First-principles data

NaAsTe<sub>2</sub> in C2/c, #15 by r2SCAN+rVV10 → ΔE<sub>f</sub> -0.42 eV atom⁻¹
Na3Mn2SbO6 in C2/m by r2SCAN+U → ΔE<sub>f</sub> -1.97 eV atom⁻¹
ε-iron monosilicide in P2<sub>1</sub>3, #198 by r2SCAN meta-GGA → ΔE<sub>f</sub> -0.28 eV atom⁻¹; vs experiment: formation enthalpy = -78.9 kJ/mol (298 K)
MnNi3Ga in Immm by r2SCAN meta-GGA → ΔE<sub>f</sub> -0.32 eV atom⁻¹
Ga<sub>4</sub>CdP<sub>4</sub>S in R3m, #160 by r2SCAN meta-GGA → ΔE<sub>f</sub> -0.56 eV atom⁻¹
LaCo3CuC in P6/mmm by r2SCAN meta-GGA → ΔE<sub>f</sub> -0.03 eV atom⁻¹
C<sub>6</sub>H<sub>14</sub>N<sub>4</sub> in P2<sub>1</sub>/c, #14 by r2SCAN+rVV10 → ΔE<sub>f</sub> -0.18 eV atom⁻¹
GaRe<sub>2</sub>Ti<sub>3</sub> in P4/mmm, #123 by r2SCAN meta-GGA → ΔE<sub>f</sub> -0.55 eV atom⁻¹
LuCrO4 in I41/amd by HSE06 hybrid DFT → ΔE<sub>f</sub> -2.53 eV atom⁻¹
ZnAg<sub>2</sub>SiS<sub>4</sub> in Pc, #7 by r2SCAN meta-GGA → ΔE<sub>f</sub> -0.61 eV atom⁻¹
Ba2CuMn2F14 in C2/c by r2SCAN+U → ΔE<sub>f</sub> -3.01 eV atom⁻¹
NH<sub>4</sub>Ni(HCO<sub>2</sub>)<sub>3</sub> in P6<sub>3</sub>, #173 by r2SCAN+rVV10 → ΔE<sub>f</sub> -0.88 eV atom⁻¹